Simulation summary

[r2SCAN+rVV10] MoAl12 [Im-3]: relative area of the {100} form in the equilibrium morphology = 10.6 %